Computed values

At the r2SCAN on HSE06 geometries level, the molybdenum interstitial in monoclinic HfO2 in No. 14 (charge -3, spin 1/2, about C1 symmetry, nucleus: Mo with 4 O at 2.10 to 2.23 Å and 6 Hf at 2.55 to 2.75 Å, part of the defect and with the most spin) (remark: transition-metal guests' couplings missed their lab check; this charge is never the stable one; the orbital term is left out, and may be large) shows an isotropic ⁹⁵Mo hyperfine coupling a of -170 MHz and an axial ⁹⁵Mo hyperfine coupling b (A∥ = a + 2b) of -17.2 MHz.